Q: What does PBEsol give for half-Heusler TiPdSn (F-43m)?
A: The frequency of the lowest Γ-point optical mode (negative values denote imaginary frequencies) is 193.5 cm-1 and the n$_{e}$ − n$_{o}$ is 0.000.

Task: estimate the PBE result for Li2BiNbO6 (R3).
Answer: a 5.280 Å, lattice constant c 14.17 Å, ρ 5.995 g/cm^3, mean nearest-neighbour distance 1.985 Å, shortest bond length from Li to its first coordination sphere 1.985 Å and maximum first-shell Li–neighbour separation r$_{max}$ 2.278 Å

Task: estimate the AM05 result for B2 MgPd (+2% uniaxial strain along [001]) (remark: doubtful).
Answer: ΔE vs. the undeformed cell -1.120 meV/atom

Q: What does PBEsol give for GaSc3N4 (C2/m)?
A: The ρ is 5.006 g/cm^3, the mean nearest-neighbour distance is 2.186 Å, the a is 10.30 Å, the unit-cell parameter b is 3.125 Å, the lattice constant c is 5.436 Å and the β (conventional cell) is 98.98 deg.

Task: estimate the PBEsol result for LiCo$_{4}$PBi$_{2}$ (P4/mmm).
Answer: E$_{form}$ -0.10 eV atom⁻¹

Q: What does LDA give for NbWTe4 (P-3m1, #164)?
A: The mean atomic volume is 24.2 Å^3/atom.

Q: What does PBE give for the titanium molybdenum carbide Ti$_{5}$MoC$_{6}$ (C2/m)?
A: The frequency of the lowest Γ-point optical mode (negative values denote imaginary frequencies) is 196.5 cm-1.

Task: estimate the optB88-vdW result for the zirconium vanadium nitride Zr$_{3}$VN (Cmcm) (remark: doubtful: it includes the strain energy of another functional's geometry).
Answer: E$_{form}$ -0.80 eV atom⁻¹